Calculated properties

A surface Hf atom (bonded to 6 O and H; 1.2 Å below the adsorbate-free surface's top heavy atom) beside intact adsorbed SiH4 on bare (001) surface of monoclinic HfO2 (coverage 0.95 per nm²) was studied in PBEsol ΔSCF on r2SCAN+rVV10 geometries (remark: its lab check passed, but had no case like this; the surface is metastable, as it has a lower form; its calibration, in a metal, may not carry over; at best metastable, as a reacted form is lower; a bond of the surface opens; less sure for a transition metal in a compound), where its Hf 4f7/2 BE (vs. E_vac of the adsorbate-free surface, one-point calibration to experiment) equals 21.83 eV.